Compound; Symmetry; Method; Remark; Total magnetic moment per atom [μ_B/atom]; measured
chalcopyrite cadmium germanium diarsenide; I-42d; DFT-HSE06; -; 0.0; -
tetragonal indium(II) telluride; I4/mcm; r²SCAN+rVV10; -; 0.0; -
YAsTe; Pnma; DFT-r2SCAN; -; 0.0; -
cobalt distannide; I4/mcm; DFT-r2SCAN; -; 0.0; -
InBi; F-43m; r²SCAN+rVV10; -; 0.0; -
CuGa3P2Se2; P-4m2; r²SCAN+rVV10; -; 0.0; -
β-manganese(IV) oxide; -; DFT-r2SCAN; -; 0.0; -
PaC; Fm-3m; DFT-r2SCAN; -; 0.0; -
Heusler Co2MnSi; Fm-3m; DFT-r2SCAN; -; 1.2; saturation moment per atom = 1.27 μB (full-Heusler, bulk)
Ca2CuGe2; C2/m; DFT-r2SCAN; -; 0.0; -
AlHf3N2; P63/mmc; DFT-r2SCAN; -; 0.0; -
TiV2O4; P-1; r²SCAN+U; -; 0.0; -
Tl2BiSbTe4; R-3m; r²SCAN+rVV10; -; 0.0; -
Sr2CuNiN2; Pmmm; DFT-r2SCAN; -; 0.0; -
CaLa2SnO6; R-3; DFT-HSE06; -; 0.0; -
ZnGaAlTe4; I-4; r²SCAN+rVV10; -; 0.0; -
Sr6BiO8; Fm-3m; DFT-r2SCAN; the magnetic order is undecided; 0.0; -
Sc5Al; Cmmm; DFT-r2SCAN; -; 0.0; -
Y2Ir2Si; Immm; DFT-r2SCAN; -; 0.0; -
magnesium metagermanate ilmenite; -; DFT-r2SCAN; -; 0.0; -
Ca5Al9; R-3m; r²SCAN+rVV10; -; 0.0; -
Zr3Tc2Zn; P4/mmm; DFT-r2SCAN; -; 0.0; -
RbScTe2; R-3m; DFT-r2SCAN; -; 0.0; -
chromium aluminium carbide MAX phase; P6_3/mmc; DFT-PBEsol; -; 0.0; -
Sr2Bi2Se5; P-3m1; DFT-r2SCAN; -; 0.0; -
Rb3Ag3Sb2; R-3m; r²SCAN+rVV10; -; 0.0; -
Li2HgCl4; I-42m; r²SCAN+rVV10; -; 0.0; -
Hg2CdTeSe2; Cmc21; r²SCAN+rVV10; -; 0.0; -
Th2C2Sb; C2/c; DFT-r2SCAN; -; 0.0; -
monoclinic nickel diphosphide; -; DFT-HSE06; -; 0.0; -
delta-Y2S3; P21/m; r²SCAN+rVV10; -; 0.0; -
α-stannous sulfide; -; rev-vdW-DF2; -; 0.0; -